Computed values

RPBE predicts that a neutral oxygen vacancy defect (Vac(O)) (site 3 of 3) in tantalum pentoxide [C2/m] (28 atoms per supercell) has a calculated widest DOS gap near the Fermi level EF of 2.626 eV and a calculated ε(lowest unoccupied) − ε(highest occupied) of 0.666 eV. In the lab, undoped Ta2O5 (phase not stated) shows a band gap of 3.85 eV (crystalline). DFT-PBE gives a (110) thin film of NiPdMn2 (roughly 8 angstroms thick, using the ordered phase's crystallographic axes, outermost manganese atoms replaced by cobalt) an average DOS within approximately ±0.2 eV of the Fermi level of 1.034 states/eV per atom, a spin polarisation near the Fermi level of -69.20 % and a highest spin magnetic moment among all atomic sites of 3.533 Bohr magnetons.